Formula; Symmetry; System; Functional; Result
Y3Pd3Zn2Cd; No. 38; -; r²SCAN; "density of states within about 0.4 eV of the Fermi level 0.638 states/eV per atom; energy of mixing from YPdZn and YPdCd in the P-62m structure 1.233 meV/atom"
Nb4MoS10; No. 160; neutral sulfur-site vacancy (V_S) (site 1 of 10), 45-atom supercell; rVV10; density of states within about 0.4 eV of the Fermi level 0.571 states/eV per atom
ScTa2Fe9; C2/m; Nb substituting for Ta, 1 in 6; HSEsol; "density of states within about 0.4 eV of the Fermi level 0.399 states/eV per atom; spin polarisation near the Fermi level 5.96 %; net spin moment of the cell 57.52 μB; largest spin moment on one atom 2.800 μB"
hexagonal gadolinium(III) hydride; No. 165; neutral hydrogen-site vacancy (V_H) (9-fold site), 24-atom supercell; HSE06; "density of states within about 0.4 eV of the Fermi level 0.028 states/eV per atom; net spin moment of the cell 43 μB; largest spin moment on one atom 6.958 μB"
Sc4Al2As5Se; No. 1; -; r²SCAN; "density of states within about 0.4 eV of the Fermi level 0.340 states/eV per atom; shear modulus (Hill average) 45.13 GPa; Young's modulus (Hill average) 113.2 GPa; highest zone-centre vibration of the computed cell 296.0 cm⁻¹; energy of mixing from Sc6As5Se and Al6As5Se in the C2/m structure 86.95 meV/atom; Poisson's ratio (Hill average) 0.254"
MgV4AlC2; No. 187; -; optB88-vdW; density of states within about 0.4 eV of the Fermi level 0.662 states/eV per atom
La4AgZn2Al; No. 166; gallium dopant on an aluminum site (Ga_Al), on 1 of 4 sublattice sites; r²SCAN; density of states within about 0.4 eV of the Fermi level 0.902 states/eV per atom
Sc3SiTe2; No. 12; iodine dopant on a tellurium site (I_Te) (site 2 of 3), on 1 of 12 sublattice sites; r²SCAN; density of states within about 0.4 eV of the Fermi level 0.429 states/eV per atom
MgPtAl5; No. 123; neutral aluminum-on-magnesium antisite defect (Al_Mg), 28-atom supercell; r²SCAN; density of states within about 0.4 eV of the Fermi level 0.318 states/eV per atom
Sc4GeCBi; No. 11; -; rev-vdW-DF2; density of states within about 0.4 eV of the Fermi level 0.614 states/eV per atom
MnPd14Ga; No. 123; -; PBEsol; "density of states within about 0.4 eV of the Fermi level 1.208 states/eV per atom; spin polarisation near the Fermi level 3.84 %; largest spin moment on one atom 3.908 μB"
Cr3Si-type Ti3Pt; -; gallium dopant on a titanium site (Ga_Ti), on 1 of 24 sublattice sites; HSE06; density of states within about 0.4 eV of the Fermi level 0.757 states/eV per atom